Relaxed structures from a DFT study of interstitial C near the interface of SiO2 on 4H-SiC(1-100)

They can include metastable forms and reference structures, such as a clean host or a free molecule. Learned potentials proposed many of the starting structures, and made any amorphous part.

A periodic cell (C81H4O69Si112, charge +2), relaxed in r2SCAN:
266
Lattice="12.3112 0 0 0 10.0772 0 -0.1149 0.7693 25.09" pbc="T T T"
C 1.466 7.195 0.206
C 4.57 7.226 0.235
H 3.023 10.035 0.153
Si 7.64 5.149 0.27
Si 10.714 5.151 0.317
Si 1.45 5.316 0.291
Si 4.54 5.366 0.281
C 10.668 7.038 0.278
C 7.684 7.061 0.269
Si 6.091 2.673 1.129
Si 12.291 2.665 1.135
Si 3.047 2.804 1.098
C 6.054 4.57 1.054
C 12.281 4.553 1.135
C 3.03 4.698 1.131
Si 6.143 7.784 1.138
Si 12.232 7.776 1.114
Si 9.192 2.705 1.236
C 9.161 4.549 1.169
Si 3.005 7.789 1.158
Si 9.188 7.766 1.195
C 3.034 9.65 1.183
C 6.162 9.661 1.155
C 9.19 9.663 1.17
C 12.229 9.654 1.167
Si 1.49 0.213 2.029
Si 4.585 0.213 2.022
C 1.537 2.111 1.988
C 4.545 2.111 1.991
Si 7.666 0.2 2.091
Si 10.723 0.196 2.092
C 7.631 2.096 2.058
C 10.753 2.09 2.063
Si 6.103 5.23 2.913
Si 9.19 5.227 2.94
Si 12.27 5.218 2.927
Si 3.041 5.272 2.945
C 6.132 7.124 2.897
C 9.201 7.122 2.943
C 12.261 7.118 2.888
C 3.035 7.154 2.92
Si 1.518 2.721 3.8
Si 4.569 2.718 3.799
Si 7.653 2.715 3.83
Si 10.75 2.715 3.833
C 1.508 4.611 3.81
C 4.574 4.611 3.8
C 7.645 4.604 3.803
C 10.736 4.603 3.816
Si 7.666 7.75 3.829
Si 10.744 7.747 3.828
Si 1.49 7.764 3.81
Si 4.589 7.768 3.804
C 7.669 9.637 3.842
C 10.74 9.634 3.843
C 1.498 9.652 3.802
C 4.592 9.654 3.796
Si 3.046 0.197 4.695
Si 6.125 0.199 4.708
Si 9.21 0.195 4.732
Si 12.284 0.199 4.717
C -0.018 2.096 4.697
C 3.043 2.094 4.689
C 6.112 2.093 4.684
C 9.206 2.092 4.708
Si 1.512 5.24 5.607
Si 4.591 5.24 5.591
Si 7.666 5.238 5.597
Si 10.75 5.238 5.6
C 1.511 7.134 5.589
C 4.599 7.135 5.576
C 7.678 7.13 5.594
C 10.758 7.128 5.598
Si -0.019 2.719 6.482
Si 3.05 2.717 6.472
Si 6.13 2.716 6.462
Si 9.22 2.718 6.491
C -0.027 4.607 6.491
C 3.058 4.607 6.488
C 6.126 4.604 6.464
C 9.216 4.607 6.48
Si -0.021 7.755 6.499
Si 3.061 7.755 6.481
Si 6.141 7.758 6.477
Si 9.222 7.756 6.491
C -0.016 9.643 6.487
C 3.056 9.643 6.468
C 6.139 9.645 6.474
C 9.226 9.645 6.497
C 4.595 2.09 7.328
C 7.673 2.093 7.348
C 1.511 2.091 7.359
C 10.766 2.1 7.388
Si 1.522 10.274 7.373
Si 4.598 10.271 7.354
Si 7.683 10.276 7.365
Si 10.77 10.279 7.391
Si 6.139 5.236 8.241
C 6.162 7.128 8.243
Si -0.024 5.237 8.282
Si 3.073 5.234 8.284
Si 9.228 5.24 8.267
C -0.012 7.13 8.281
C 3.08 7.127 8.264
C 9.235 7.133 8.265
Si 1.513 2.708 9.136
Si 4.61 2.716 9.089
Si 7.681 2.721 9.123
C 7.675 4.608 9.104
Si 4.642 7.742 9.144
Si 7.697 7.76 9.147
C 1.534 9.638 9.149
C 4.617 9.626 9.119
C 7.702 9.646 9.133
Si 10.778 2.725 9.184
C 1.515 4.597 9.151
C 4.627 4.604 9.173
C 10.752 4.616 9.207
Si 1.539 7.752 9.154
Si 10.76 7.761 9.177
C 10.791 9.65 9.168
C 3.075 2.057 9.934
C 6.129 2.085 9.965
C 9.22 2.093 10.011
Si 3.088 10.236 10.016
Si 6.152 10.276 9.988
Si 9.245 10.288 10.023
C 0.013 2.107 10.113
Si 0.022 10.28 10.079
Si 1.524 5.241 10.92
Si 7.675 5.247 10.857
C 1.556 7.131 10.933
C 4.695 7.121 10.934
C 7.712 7.144 10.932
Si 4.678 5.228 10.995
Si 10.753 5.269 11.016
C 10.753 7.162 10.984
Si 3.074 2.704 11.64
Si 6.096 2.692 11.723
Si 9.244 2.703 11.781
C 3.069 4.592 11.764
C 9.157 4.579 11.781
Si 3.145 7.701 11.785
Si 0.011 7.77 11.807
Si 6.208 7.81 11.828
Si 9.217 7.828 11.849
C 3.119 9.573 11.804
C 6.176 9.683 11.751
C 9.263 9.703 11.804
Si 0.025 2.76 11.934
C 6.239 4.566 11.887
C -0.006 4.654 11.919
C 0.051 9.633 11.878
C 4.555 2.096 12.623
C 7.644 2.132 12.613
Si 7.694 10.353 12.628
C 1.652 2.056 12.688
C 10.767 2.09 12.704
Si 1.638 10.23 12.726
Si 4.641 10.28 12.659
Si 10.814 10.297 12.72
O 8.741 4.947 13.162
O 3.307 6.93 13.246
O -0.044 7.106 13.314
Si 3.028 5.333 13.474
O 6.43 7.505 13.469
O 9.025 7.582 13.486
Si 7.207 4.439 13.556
Si 0.122 5.505 13.592
H 10.684 2.459 13.735
O 7.365 2.82 13.886
O 2.165 2.53 13.994
H 4.697 9.806 14.058
Si 3.815 2.767 14.175
O 1.591 5.252 14.209
O 7.665 9.765 14.15
Si 7.712 8.141 14.287
O 1.908 9.774 14.285
O 10.94 9.763 14.264
O 4.036 4.401 14.372
O 11.4 5.039 14.753
O 6.769 5.048 14.968
O 4.273 2.045 15.537
Si 1.986 8.993 15.701
Si 11.421 9.345 15.73
O 3.011 7.731 15.799
O 7.777 7.961 15.902
O 0.461 8.488 15.918
Si 11.34 4.74 16.327
O 10.917 3.166 16.546
Si 6.221 5.084 16.483
O 5.216 6.348 16.548
O 10.275 8.517 16.468
O 11.661 0.646 16.562
Si 4.143 7.456 16.938
O 2.43 9.983 16.937
Si 4.274 2.723 17.002
O 0.492 4.902 17.045
O 10.186 5.622 17.016
Si 8.785 8.544 17.043
O 5.536 3.731 17.077
O 2.95 3.656 17.158
Si 11.668 2.001 17.346
O 4.799 8.928 17.276
O 7.514 5.279 17.42
O 8.526 10.17 17.464
Si 1.529 3.928 17.831
O 0.765 2.473 17.933
Si 3.736 9.999 17.929
O 4.276 1.456 18.049
Si 8.909 5.809 17.992
O 8.744 7.426 18.243
O 3.387 6.952 18.298
Si 9.055 0.941 18.741
O 10.755 1.706 18.769
O 8.286 2.28 19.248
O 1.803 4.492 19.322
O 9.201 4.858 19.295
O 3.396 9.317 19.403
Si 3 7.737 19.654
O 9.463 9.814 19.686
O 1.416 7.682 19.942
C 6.629 9.552 19.927
O 6.389 8.463 20.081
Si 8.802 3.574 20.194
Si 11.312 2.038 20.46
O 11.223 7.985 20.638
O 0.3 2.923 20.697
Si 1.149 4.322 20.778
O 3.686 6.884 20.897
Si 10.412 9.357 20.902
O 10.073 2.907 20.958
Si 0.319 7.269 21.048
O 0.24 5.632 21.106
O 11.439 10.634 21.064
O 7.904 4.11 21.418
O 6.052 5.766 21.631
O 2.345 4.101 21.882
O 9.291 9.185 22.03
Si 4.74 6.563 22.064
O 8.644 6.66 22.09
Si 7.539 5.461 22.243
O 0.703 7.858 22.492
O 5.23 7.948 22.681
Si 8.994 7.969 23.031
O 2.914 9.042 23.156
Si 2.667 4.539 23.395
O 4.027 5.646 23.404
Si 1.377 8.794 23.614
O 0.701 10.286 23.628
O 5.094 10.391 23.641
Si 4.428 8.914 23.696
O 7.673 0.934 23.845
O 7.427 5.292 23.846
O 10.491 0.884 23.872
O 1.433 5.453 23.867
O 10.369 8.03 23.922
H 10.593 5.475 23.995
O 7.697 8.281 23.964
Si 6.2 1.094 24.542
O 2.987 3.384 24.494
Si 11.974 1.054 24.551
Si 9.08 1.231 24.605
O -0.07 2.672 24.731
O 5.932 2.701 24.733
O 9.103 2.852 24.815

A periodic cell (C81H4O69Si112, charge +2), relaxed in r2SCAN:
266
Lattice="12.3112 0 0 0 10.0772 0 -0.1149 0.7693 25.09" pbc="T T T"
C 7.693 7.076 0.24
C 10.673 7.058 0.241
C 1.476 7.21 0.201
C 4.577 7.242 0.229
H 3.026 10.048 0.151
Si 7.647 5.162 0.258
Si 10.719 5.167 0.297
Si 1.46 5.331 0.287
Si 4.549 5.38 0.266
C 6.062 4.585 1.046
Si 6.098 2.687 1.125
Si 12.294 2.679 1.129
Si 3.055 2.817 1.099
C 12.284 4.569 1.121
C 3.038 4.712 1.127
Si 6.152 7.797 1.126
Si 12.236 7.79 1.099
C 6.168 9.674 1.149
Si 9.198 2.718 1.228
C 9.169 4.563 1.157
Si 3.012 7.802 1.155
Si 9.194 7.779 1.173
C 3.039 9.662 1.181
C 9.193 9.675 1.163
C 12.232 9.667 1.161
Si 1.493 0.224 2.025
Si 4.59 0.224 2.019
C 1.541 2.123 1.982
C 4.553 2.122 1.989
Si 7.671 0.211 2.087
Si 10.727 0.207 2.087
C 7.638 2.107 2.052
C 10.757 2.102 2.058
Si 6.107 5.238 2.904
Si 9.194 5.236 2.93
Si 12.273 5.228 2.918
Si 3.045 5.281 2.94
C 6.138 7.133 2.885
C 9.205 7.131 2.925
C 12.262 7.128 2.874
C 3.039 7.162 2.915
Si 1.52 2.728 3.796
Si 4.573 2.726 3.797
Si 7.657 2.722 3.826
Si 10.753 2.722 3.829
C 1.51 4.619 3.802
C 4.578 4.618 3.794
C 7.65 4.611 3.794
C 10.739 4.61 3.808
Si 1.492 7.771 3.802
Si 4.593 7.775 3.797
Si 7.671 7.756 3.819
Si 10.746 7.754 3.818
C 7.672 9.643 3.836
C 10.742 9.642 3.837
C 1.499 9.659 3.797
C 4.596 9.661 3.792
Si 3.047 0.202 4.692
Si 6.128 0.204 4.705
Si 9.213 0.2 4.729
Si 12.286 0.204 4.715
C -0.016 2.101 4.693
C 3.045 2.099 4.684
C 6.116 2.098 4.68
C 9.209 2.097 4.703
Si 1.512 5.243 5.6
Si 4.592 5.243 5.586
Si 7.668 5.241 5.59
Si 10.752 5.241 5.594
C 1.51 7.137 5.58
C 4.6 7.138 5.568
C 7.68 7.133 5.584
C 10.758 7.132 5.588
Si -0.019 2.72 6.48
Si 3.049 2.718 6.469
Si 6.132 2.717 6.459
Si 9.221 2.719 6.489
C -0.027 4.609 6.486
C 3.057 4.609 6.481
C 6.127 4.605 6.457
C 9.217 4.608 6.473
Si -0.022 7.757 6.494
Si 3.06 7.756 6.474
Si 6.142 7.759 6.47
Si 9.223 7.757 6.485
C -0.017 9.644 6.485
C 3.055 9.644 6.466
C 6.139 9.646 6.471
C 9.227 9.646 6.494
C 4.595 2.089 7.324
C 7.674 2.092 7.345
C 1.51 2.09 7.357
C 10.765 2.1 7.386
Si 1.52 10.273 7.374
Si 4.597 10.27 7.352
Si 7.684 10.275 7.365
Si 10.769 10.278 7.392
Si 6.137 5.233 8.234
C 6.16 7.125 8.234
Si -0.026 5.234 8.279
Si 3.069 5.231 8.279
Si 9.228 5.237 8.261
C -0.015 7.127 8.275
C 3.075 7.125 8.257
C 9.234 7.131 8.257
Si 1.51 2.703 9.136
Si 4.608 2.71 9.086
Si 7.68 2.715 9.121
C 1.512 4.593 9.149
C 7.674 4.602 9.095
Si 4.637 7.737 9.135
Si 7.696 7.755 9.138
C 4.613 9.621 9.119
C 7.701 9.641 9.133
Si 10.775 2.72 9.184
C 4.625 4.599 9.165
C 10.75 4.611 9.204
Si 1.535 7.748 9.153
Si 10.758 7.756 9.174
C 1.528 9.634 9.152
C 10.787 9.645 9.171
C 3.073 2.05 9.932
C 6.127 2.076 9.962
C 9.217 2.086 10.012
Si 3.082 10.229 10.019
Si 6.149 10.269 9.988
Si 9.242 10.281 10.032
C 0.009 2.101 10.114
Si 0.015 10.275 10.088
Si 7.673 5.237 10.847
Si 1.518 5.234 10.921
C 1.551 7.124 10.933
C 4.687 7.11 10.922
C 7.709 7.136 10.92
Si 4.673 5.217 10.986
Si 10.75 5.259 11.015
C 10.75 7.153 10.98
Si 3.066 2.691 11.64
Si 6.091 2.677 11.722
Si 9.238 2.689 11.785
C 3.066 4.581 11.76
C 9.152 4.566 11.774
Si 3.142 7.692 11.784
Si 0.005 7.762 11.81
Si 6.199 7.798 11.807
Si 9.214 7.817 11.841
C 3.11 9.564 11.81
C 6.171 9.671 11.753
C 9.258 9.693 11.818
Si 0.019 2.75 11.938
C -0.012 4.646 11.924
C 6.236 4.552 11.872
C 0.038 9.624 11.893
C 4.548 2.084 12.624
C 7.636 2.113 12.622
Si 7.686 10.329 12.647
C 1.644 2.038 12.69
C 10.76 2.084 12.709
Si 1.626 10.208 12.744
Si 4.634 10.268 12.661
Si 10.806 10.291 12.753
O 8.736 4.932 13.153
O 3.315 6.921 13.243
O -0.045 7.1 13.315
O 6.41 7.468 13.439
Si 7.198 4.431 13.535
Si 3.031 5.324 13.468
O 9.018 7.551 13.474
Si 0.12 5.5 13.601
H 10.681 2.464 13.738
O 7.351 2.815 13.887
O 2.153 2.524 13.991
H 4.69 9.796 14.061
Si 3.8 2.758 14.172
O 1.595 5.248 14.202
O 7.649 9.711 14.164
Si 7.691 8.081 14.266
O 1.875 9.72 14.3
O 10.921 9.797 14.316
O 4.034 4.389 14.367
O 11.418 5.055 14.784
O 6.74 5.067 14.924
O 4.222 2.031 15.541
Si 1.92 8.949 15.728
O 2.941 7.672 15.834
Si 11.344 9.405 15.816
O 7.719 7.814 15.87
O 0.374 8.508 15.975
Si 11.417 4.738 16.362
Si 6.24 5.043 16.452
O 10.121 8.641 16.526
O 11.019 3.176 16.586
O 5.197 6.279 16.58
O 11.601 0.66 16.688
Si 4.114 7.399 16.936
Si 4.315 2.717 16.998
O 5.64 3.64 17.022
O 2.417 9.936 16.951
O 0.582 4.941 17.05
O 10.263 5.623 17.074
Si 8.64 8.416 17.06
O 3.113 3.783 17.232
O 4.791 8.876 17.244
O 7.566 5.201 17.346
Si 11.781 2.037 17.441
O 8.041 9.913 17.602
O 1.005 2.443 17.705
Si 1.624 3.941 17.808
Si 3.744 9.97 17.898
O 4.311 1.421 18.022
Si 8.935 5.7 17.989
O 3.393 6.927 18.326
O 8.683 7.312 18.269
Si 8.449 0.627 18.925
O 11.123 1.967 18.923
O 8.173 2.142 19.348
O 1.778 4.424 19.346
O 9.181 4.701 19.264
O 3.471 9.309 19.402
O 9.609 9.86 19.555
Si 3.027 7.74 19.667
O 1.446 7.735 19.952
O 6.9 9.875 19.993
C 6.306 8.911 20.137
Si 8.804 3.472 20.241
Si 11.374 2.073 20.523
O 11.25 8.001 20.612
Si 1.18 4.332 20.828
O 3.699 6.894 20.92
Si 10.467 9.39 20.866
O 10.037 2.821 21.041
O 0.321 2.966 20.967
Si 0.346 7.297 21.045
O 0.292 5.669 21.116
O 11.465 10.642 21.127
O 7.884 4.085 21.419
O 6.067 5.787 21.626
O 2.444 4.174 21.876
O 9.266 9.169 21.921
Si 4.761 6.58 22.077
O 8.653 6.651 22.066
Si 7.553 5.45 22.235
O 0.704 7.892 22.493
O 5.252 7.978 22.674
Si 9.006 7.981 22.984
O 2.927 9.055 23.146
Si 2.702 4.562 23.406
O 4.068 5.678 23.444
Si 1.388 8.817 23.613
O 0.726 10.312 23.636
O 5.106 10.409 23.63
Si 4.436 8.933 23.696
O 7.679 0.945 23.835
O 7.436 5.295 23.837
O 10.496 0.886 23.868
O 1.458 5.469 23.862
O 10.376 8.061 23.88
O 7.713 8.289 23.929
H 10.596 5.488 23.975
Si 6.209 1.109 24.54
Si 11.98 1.071 24.544
O 3.008 3.397 24.495
Si 9.088 1.244 24.599
O -0.071 2.688 24.726
O 5.942 2.716 24.727
O 9.108 2.864 24.808

A periodic cell (C81H4O69Si112, charge +1, net moment 1 μB), relaxed in r2SCAN:
266
Lattice="12.3112 0 0 0 10.0772 0 -0.1149 0.7693 25.09" pbc="T T T"
Si 7.612 5.163 0.218
Si 4.51 5.282 0.217
C 7.709 7.074 0.211
C 1.468 7.185 0.24
C 4.556 7.192 0.245
H 3.008 10.027 0.175
Si 10.721 5.162 0.316
Si 1.464 5.295 0.315
C 10.698 7.059 0.3
Si 6.077 2.684 1.135
Si 3.013 2.784 1.131
C 6.06 4.574 1.063
C 9.145 4.556 1.133
Si 6.134 7.774 1.099
Si 9.173 2.709 1.229
Si 12.277 2.662 1.151
C 12.271 4.551 1.152
C 3.013 4.677 1.196
Si 3.012 7.77 1.175
Si 9.187 7.77 1.181
Si 12.246 7.771 1.154
C 3.022 9.638 1.204
C 12.216 9.649 1.185
C 6.15 9.656 1.163
C 9.175 9.665 1.172
Si 1.477 0.206 2.044
Si 4.574 0.21 2.029
C 1.508 2.098 2.027
C 4.536 2.105 2.008
Si 7.651 0.198 2.091
Si 10.708 0.196 2.095
C 7.619 2.093 2.062
C 10.729 2.09 2.068
Si 6.098 5.219 2.891
Si 9.173 5.223 2.92
Si 12.263 5.211 2.939
C 3.028 7.143 2.941
C 6.133 7.119 2.876
C 9.193 7.12 2.932
C 12.26 7.112 2.918
Si 3.027 5.255 2.96
Si 1.498 2.715 3.817
Si 4.559 2.716 3.804
Si 7.64 2.713 3.829
Si 10.731 2.712 3.835
C 1.491 4.604 3.838
C 4.571 4.606 3.81
C 7.637 4.601 3.803
C 10.717 4.6 3.815
Si 7.655 7.744 3.816
Si 10.733 7.743 3.829
Si 1.487 7.756 3.826
Si 4.586 7.759 3.798
C 1.484 9.644 3.819
C 4.582 9.647 3.805
C 7.657 9.632 3.844
C 10.724 9.631 3.849
Si 3.034 0.192 4.699
Si 6.114 0.195 4.709
Si 9.194 0.191 4.734
Si 12.267 0.194 4.723
C 3.03 2.089 4.698
C 6.102 2.088 4.69
C 9.189 2.088 4.715
C 12.269 2.09 4.71
Si 1.494 5.235 5.616
Si 4.581 5.234 5.589
Si 7.654 5.234 5.589
Si 10.731 5.234 5.597
C 1.498 7.129 5.605
C 4.59 7.131 5.578
C 7.665 7.126 5.589
C 10.74 7.125 5.602
Si 3.034 2.714 6.473
Si 6.118 2.713 6.461
Si 9.202 2.714 6.492
Si 12.269 2.716 6.487
C 3.044 4.604 6.493
C 6.115 4.6 6.465
C 9.2 4.603 6.482
C 12.262 4.604 6.498
Si 3.049 7.75 6.482
Si 6.13 7.754 6.473
Si 9.204 7.753 6.49
Si 12.272 7.752 6.502
C 3.04 9.639 6.477
C 6.126 9.64 6.479
C 9.208 9.641 6.502
C 12.274 9.639 6.496
C 4.582 2.087 7.328
C 1.491 2.088 7.36
C 7.658 2.089 7.354
C 10.744 2.097 7.396
Si 1.502 10.271 7.374
Si 4.584 10.268 7.353
Si 7.667 10.273 7.371
Si 10.747 10.276 7.396
Si 6.124 5.233 8.235
C 6.147 7.125 8.241
Si 3.054 5.231 8.282
Si 9.21 5.237 8.264
Si 12.263 5.235 8.283
C -0.035 7.128 8.286
C 3.061 7.126 8.267
C 9.215 7.131 8.266
Si 1.49 2.707 9.132
Si 4.594 2.713 9.084
Si 7.663 2.717 9.124
C 7.657 4.604 9.1
Si 4.625 7.741 9.137
Si 7.679 7.758 9.146
C 4.599 9.625 9.12
C 7.683 9.643 9.143
Si 10.753 2.723 9.187
C 1.493 4.597 9.152
C 4.611 4.602 9.168
C 10.731 4.614 9.211
Si 1.516 7.752 9.153
Si 10.737 7.758 9.18
C 1.507 9.638 9.153
C 10.762 9.647 9.175
C 3.055 2.056 9.921
C 6.111 2.081 9.965
C 9.198 2.089 10.021
Si 3.066 10.236 10.008
Si 6.132 10.273 9.994
Si 9.222 10.284 10.042
C -0.011 2.107 10.111
Si -0.013 10.28 10.082
Si 7.657 5.245 10.847
Si 1.496 5.244 10.919
C 1.529 7.134 10.933
C 4.674 7.122 10.922
C 7.691 7.143 10.931
Si 4.658 5.229 10.982
Si 10.73 5.267 11.018
C 10.728 7.16 10.988
Si 3.048 2.708 11.621
Si 6.074 2.686 11.721
C 3.048 4.594 11.748
Si 9.219 2.697 11.791
C 9.135 4.573 11.774
Si 3.123 7.706 11.77
Si -0.016 7.772 11.811
Si 6.183 7.808 11.82
C 3.089 9.577 11.794
C 6.15 9.682 11.762
C 9.237 9.703 11.833
Si -0.004 2.766 11.929
C 6.219 4.561 11.869
C -0.032 4.659 11.928
Si 9.194 7.826 11.856
C 0.005 9.636 11.883
C 4.526 2.098 12.608
C 7.615 2.125 12.632
C 1.623 2.064 12.659
C 10.744 2.099 12.713
Si 1.593 10.239 12.692
Si 4.606 10.283 12.655
Si 7.664 10.339 12.664
Si 10.786 10.305 12.771
O 8.72 4.945 13.151
O 3.305 6.931 13.221
O 12.247 7.112 13.318
Si 7.18 4.451 13.529
Si 3.013 5.341 13.451
O 6.397 7.489 13.453
O 9.002 7.563 13.489
Si 0.104 5.513 13.609
H 10.671 2.484 13.739
O 7.325 2.837 13.892
O 2.131 2.54 13.963
Si 3.776 2.783 14.145
H 4.647 9.819 14.059
O 1.586 5.267 14.198
O 7.63 9.721 14.18
O 1.797 9.775 14.24
O 4.022 4.412 14.343
Si 7.68 8.09 14.294
O 10.903 9.84 14.343
O 11.422 5.066 14.805
O 6.724 5.121 14.899
O 4.201 2.08 15.518
O 2.944 7.768 15.672
Si 1.884 9.009 15.653
Si 11.315 9.424 15.848
O 7.712 7.814 15.894
O 0.359 8.534 15.958
Si 11.415 4.721 16.381
Si 6.218 5.116 16.425
O 5.168 6.352 16.541
O 10.095 8.636 16.531
O 11.049 3.149 16.562
O 11.586 0.642 16.767
Si 4.073 7.489 16.809
O 2.406 10.039 16.813
Si 4.294 2.804 16.96
O 5.618 3.714 16.977
O 0.558 4.953 17.106
O 10.237 5.572 17.084
Si 8.628 8.394 17.115
O 3.101 3.871 17.209
O 4.758 8.954 17.153
O 7.533 5.247 17.328
Si 11.808 2.044 17.469
O 1.051 2.443 17.648
O 7.992 9.816 17.728
Si 1.624 3.952 17.837
Si 3.719 10.081 17.773
O 4.299 1.51 17.966
Si 8.917 5.651 18.008
O 3.207 7.061 18.123
O 8.711 7.264 18.302
O 11.226 2.091 18.972
O 9.12 4.599 19.242
O 3.353 9.469 19.249
Si 8.341 10.521 19.156
O 1.8 4.364 19.391
O 8.143 2.026 19.512
Si 3.075 7.884 19.498
O 9.787 9.923 19.493
O 1.641 7.679 20.138
C 7.271 9.289 20.144
Si 8.786 3.396 20.283
O 4.224 7.233 20.462
O 11.396 8.024 20.528
O 6.162 8.96 20.503
Si 11.423 2.108 20.577
Si 10.594 9.402 20.8
Si 1.247 4.318 20.905
O 10.061 2.821 21.087
O 0.36 2.977 21.086
O 0.332 5.654 21.132
Si 0.418 7.272 21.093
O 11.559 10.662 21.142
O 6.634 6.322 21.26
Si 5.538 7.46 21.294
O 7.909 4.118 21.456
O 2.509 4.196 21.942
O 9.412 9.13 21.888
Si 7.766 5.558 22.194
O 9.058 6.561 22.212
O 0.648 7.862 22.562
O 5.325 8.01 22.739
Si 9.213 7.986 23.02
O 2.908 8.985 23.137
Si 2.761 4.526 23.507
O 7.352 5.406 23.747
Si 1.375 8.785 23.653
Si 4.401 8.885 23.732
O 0.726 10.29 23.674
O 5.04 10.391 23.681
O 7.645 0.916 23.848
O 4.106 5.446 23.775
O 10.476 0.886 23.881
O 1.462 5.426 23.903
O 7.858 8.262 23.894
H 10.632 5.509 23.991
O 10.53 8.153 23.956
Si 11.965 1.049 24.563
Si 6.169 1.094 24.555
Si 9.06 1.229 24.604
O 2.866 3.269 24.568
O 5.922 2.701 24.742
O -0.103 2.667 24.756
O 9.068 2.85 24.81
